Computed values

We ran ωB97M-V//ωB97X-D3(BJ) on gaseous PBr (name: phosphorus monobromide) and found that its contribution of phosphorus 3p atomic orbitals to the molecular orbital that loses an electron on vertical ionization is 78 %, its contribution of bromine 4p atomic orbitals to the molecular orbital that loses an electron on vertical ionization is 21 % and its r_rms of the orbital vacated on vertical ionisation is 1.6 Å. We ran ωB97M-V//ωB97X-D3(BJ) on gaseous PEt2 (name: diethylphosphorus) and found that its contribution of phosphorus 3p atomic orbitals to the molecular orbital that loses an electron on vertical ionization is 89 %, its contribution of hydrogen 1s atomic orbitals to the molecular orbital that loses an electron on vertical ionization is 10 % and its r_rms of the orbital vacated on vertical ionisation is 1.6 Å. We ran ωB97M-V//ωB97X-D3(BJ) on gaseous ZrCl4(PMe3) (name: tetrachloro(trimethylphosphine)zirconium) and found that its contribution of phosphorus 3p atomic orbitals to the molecular orbital that loses an electron on vertical ionization is 40 %, its contribution of chlorine 3p atomic orbitals to the molecular orbital that loses an electron on vertical ionization is 30 %, its contribution of carbon 2p atomic orbitals to the molecular orbital that loses an electron on vertical ionization is 8 %, its contribution of phosphorus 3s atomic orbitals to the molecular orbital that loses an electron on vertical ionization is 7 %, its contribution of hydrogen 1s atomic orbitals to the molecular orbital that loses an electron on vertical ionization is 6 % and its contribution of zirconium 4d atomic orbitals to the molecular orbital that loses an electron on vertical ionization is 5 %. When gaseous P(NMe2)2 (name: bis(dimethylamido)phosphorus) is calculated with ωB97M-V//ωB97X-D3(BJ), the contribution of phosphorus 3p atomic orbitals to the molecular orbital that loses an electron on vertical ionization is 67 %, the contribution of nitrogen 2p atomic orbitals to the molecular orbital that loses an electron on vertical ionization is 23 %, the contribution of hydrogen 1s atomic orbitals to the molecular orbital that loses an electron on vertical ionization is 5 % and the r_rms of the orbital vacated on vertical ionisation is 1.8 Å. We ran ωB97M-V//ωB97X-D3(BJ) on gaseous P(NH2)2 (name: diamidophosphorus) and found that its contribution of phosphorus 3p atomic orbitals to the molecular orbital that loses an electron on vertical ionization is 72 %, its contribution of nitrogen 2p atomic orbitals to the molecular orbital that loses an electron on vertical ionization is 21 % and its r_rms of the orbital vacated on vertical ionisation is 1.6 Å. When gaseous PMe2(NCO) (name: (isocyanato)dimethylphosphine) is calculated with ωB97M-V//ωB97X-D3(BJ), the contribution of phosphorus 3p atomic orbitals to the molecular orbital that loses an electron on vertical ionization is 50 %, the contribution of phosphorus 3s atomic orbitals to the molecular orbital that loses an electron on vertical ionization is 13 %, the contribution of nitrogen 2p atomic orbitals to the molecular orbital that loses an electron on vertical ionization is 13 %, the contribution of carbon 2p atomic orbitals to the molecular orbital that loses an electron on vertical ionization is 9 %, the contribution of hydrogen 1s atomic orbitals to the molecular orbital that loses an electron on vertical ionization is 6 % and the contribution of oxygen 2p atomic orbitals to the molecular orbital that loses an electron on vertical ionization is 6 %. We ran ωB97M-V//ωB97X-D3(BJ) on gaseous PH (name: phosphorus monohydride) and found that its contribution of phosphorus 3p atomic orbitals to the molecular orbital that loses an electron on vertical ionization is 99 % and its r_rms of the orbital vacated on vertical ionisation is 1.4 Å. When gaseous PHF2 (name: difluorophosphine) is calculated with ωB97M-V//ωB97X-D3(BJ), the contribution of phosphorus 3p atomic orbitals to the molecular orbital that loses an electron on vertical ionization is 45 %, the contribution of fluorine 2p atomic orbitals to the molecular orbital that loses an electron on vertical ionization is 21 %, the contribution of phosphorus 3s atomic orbitals to the molecular orbital that loses an electron on vertical ionization is 18 %, the contribution of hydrogen 1s atomic orbitals to the molecular orbital that loses an electron on vertical ionization is 12 % and the r_rms of the orbital vacated on vertical ionisation is 1.4 Å.